Computed values

InS5Sr2Y (Cmc2_1, orthorhombic) was studied in r2SCAN+SOC, where its r2SCAN+SOC band gap equals 2.29 eV.
Pd2CuBi (P4/mmm) was studied in DFT-r2SCAN, where its mean net atomic charge of Pd from Bader analysis equals -0.33 e, its mean net atomic charge of Cu from Bader analysis equals 0.21 e and its mean net atomic charge of Bi from Bader analysis equals 0.44 e.
Rb2S3SeY2 (P3m1, trigonal) was studied in DFT-HSE06, where its calculated lowest direct bandgap equals 3.67 eV, its calculated band-gap energy (incl. SOC) equals 2.77 eV and its calculated lowest direct bandgap including spin-orbit interaction equals 3.63 eV.
Within DFT-r2SCAN, Mg3Sc2 (R-3m, rhombohedral) is found to have a worst-axis ρ0λ of 19.6 ×10⁻¹⁶ Ω m² and a current spin polarization of -23 %.